Computed values

[r2SCAN-D4//ωB97X-D3(BJ)] gas-phase dissociative ionization e⁻ + Zr(allyl)Cl3 → ZrCl3 + allyl⁺ + 2 e⁻ (remark: not checked against measurements): reaction threshold energy from thermochemistry at 0 K = 10.87 eV
[CCSD(T)//ωB97X-D3(BJ)] CHFBr⁺ + I + 2e⁻ channel in electron ionization of gaseous CHFBrI: reaction threshold energy from thermochemistry at 0 K = 10.36 eV
[CCSD(T)//ωB97X-D3(BJ)] C2H3⁺ + O + 2e⁻ channel in electron ionization of gaseous CH2CHO, parent molecule: vinoxy radical (remark: not checked against measurements): reaction threshold energy from thermochemistry at 0 K = 13.99 eV
[B2GP-PLYP-D3(BJ)//ωB97X-D3(BJ)] gas-phase dissociative electron attachment e⁻ + GeMe3(iPr) → GeMe2(iPr) + CH3⁻ (remark: not checked against measurements): reaction threshold energy from thermochemistry at 0 K = 3.44 eV
[B2GP-PLYP-D3(BJ)//ωB97X-D3(BJ)] electron-induced dipolar dissociation of gaseous ReO3H into O⁻ and ReO2H⁺ (remark: not checked against measurements): reaction threshold energy from thermochemistry at 0 K = 14.67 eV
[r2SCAN-D4//ωB97X-D3(BJ)] dissociative attachment process e + TiBr2 → Br⁻ + TiBr in the gas phase (remark: not checked against measurements): reaction threshold energy from thermochemistry at 0 K = 1.04 eV
[r2SCAN-D4//ωB97X-D3(BJ)] the gas-phase dissociative ionization e⁻ + GaCl3(CO) → GaCl2(CO) + Cl⁺ + 2 e⁻ (remark: not checked against measurements): reaction threshold energy from thermochemistry at 0 K = 17.27 eV
[r2SCAN-D4//ωB97X-D3(BJ)] gas-phase dissociative ionization e⁻ + Si(NHtBu)2 → Si(NHtBu)⁺ + NHtBu + 2 e⁻ (remark: not checked against measurements): reaction threshold energy from thermochemistry at 0 K = 10.08 eV
[PBE0-D3(BJ)//ωB97X-D3(BJ)] the gas-phase dissociative electron attachment e⁻ + CoOCl2 → CoOCl + Cl⁻ (remark: not checked against measurements; the double hybrid and the other functionals disagree): reaction threshold energy from thermochemistry at 0 K = -1.76 eV
[ωB97M-V//ωB97X-D3(BJ)] the gas-phase dissociative electron attachment e⁻ + AuF2 → AuF + F⁻ (remark: not checked against measurements; includes a large, rough spin-orbit shift): reaction threshold energy from thermochemistry at 0 K = -0.36 eV
[B2GP-PLYP-D3(BJ)//ωB97X-D3(BJ)] dissociative attachment process e + OsO3F2 → F⁻ + OsO3F in the gas phase (remark: not checked against measurements): reaction threshold energy from thermochemistry at 0 K = 0.19 eV
[PBE0-D3(BJ)//ωB97X-D3(BJ)] the gas-phase dissociative electron attachment e⁻ + InBr3(thf) → InBr2(thf)⁻ + Br, thf: tetrahydrofuran (remark: not checked against measurements): reaction threshold energy from thermochemistry at 0 K = 0.58 eV
[ωB97M-V//ωB97X-D3(BJ)] capture of a free electron by vapor-phase SnH(NH2)3 with dissociation to SnH(NH2)2⁻ + NH2 (remark: not checked against measurements): reaction threshold energy from thermochemistry at 0 K = 1.29 eV
[B2GP-PLYP-D3(BJ)//ωB97X-D3(BJ)] gas-phase dissociative ionization e⁻ + pyrrolidine → NC4H8 + H⁺ + 2 e⁻ (remark: this method's mean absolute error is over its lab check's limit): reaction threshold energy from thermochemistry at 0 K = 17.34 eV
[ωB97M-V//ωB97X-D3(BJ)] gas-phase ion-pair formation e⁻ + Si(O)Me2 → SiMe2⁺ + O⁻ + e⁻ (remark: not checked against measurements): reaction threshold energy from thermochemistry at 0 K = 12.80 eV
[B2GP-PLYP-D3(BJ)//ωB97X-D3(BJ)] gas-phase DI process e⁻ + SeO2(OH) → 2e⁻ + SeO2⁺ + OH (remark: not checked against measurements): reaction threshold energy from thermochemistry at 0 K = 12.66 eV
[r2SCAN-D4//ωB97X-D3(BJ)] dissociative attachment process e + CClBrI2 → Cl⁻ + CBrI2 in the gas phase (remark: not checked against measurements): reaction threshold energy from thermochemistry at 0 K = -0.93 eV
[r2SCAN-D4//ωB97X-D3(BJ)] gas-phase dissociative ionization e⁻ + SiMe3F → SiMe3 + F⁺ + 2 e⁻ (remark: not checked against measurements): reaction threshold energy from thermochemistry at 0 K = 24.24 eV
[ωB97M-V//ωB97X-D3(BJ)] dissociative attachment process e + SnHF2 → F⁻ + SnHF in the gas phase (remark: not checked against measurements): reaction threshold energy from thermochemistry at 0 K = 0.15 eV
[B2GP-PLYP-D3(BJ)//ωB97X-D3(BJ)] reaction BH2(CO)(g) + e⁻ → BH(CO)⁻(g) + H(g) (remark: not checked against measurements): reaction threshold energy from thermochemistry at 0 K = 2.71 eV
[B2GP-PLYP-D3(BJ)//ωB97X-D3(BJ)] the gas-phase dissociative electron attachment e⁻ + TiCl4 → TiCl3⁻ + Cl (remark: not checked against measurements): reaction threshold energy from thermochemistry at 0 K = 2.01 eV
[ωB97M-V//ωB97X-D3(BJ)] dissociative attachment process e + NiI(NH2) → I⁻ + Ni(NH2) in the gas phase (remark: not checked against measurements): reaction threshold energy from thermochemistry at 0 K = -0.02 eV
[B2GP-PLYP-D3(BJ)//ωB97X-D3(BJ)] gas-phase dissociative ionization e⁻ + InF3(NCMe) → InF3 + MeCN⁺ + 2 e⁻, NCMe: acetonitrile (remark: not checked against measurements): reaction threshold energy from thermochemistry at 0 K = 13.24 eV
[ωB97M-V//ωB97X-D3(BJ)] gas-phase dissociative ionization e⁻ + SiMe3(NH2) → SiMe2(NH2) + CH3⁺ + 2 e⁻ (remark: not checked against measurements): reaction threshold energy from thermochemistry at 0 K = 13.70 eV